Calculated properties

Task: estimate the r2SCAN meta-GGA result for the fcc Cu(111) / bcc Mo(110) junction (layers listed bottom to top, 10:8 commensurate supercell, up to 0.9% strain, close-packed directions misaligned by 6° between successive crystals) (remark: an idealized interface).
Answer: areal Bader charge density of the bottom Cu -2.2 e/nm² and σ_Bader(Mo, top) 2.2 e/nm²

Q: What does r2SCAN meta-GGA give for the fcc Cu(111) / Lu-terminated C15 Al2Lu(111) junction (layers listed bottom to top, 13:3 commensurate supercell, up to 1.7% strain, close-packed directions misaligned by 16° between successive crystals) (remark: an idealized interface)?
A: The areal Bader charge density of the bottom Cu is -9.1 e/nm² and the net Bader charge per unit area on the top Al₂Lu is 9.1 e/nm².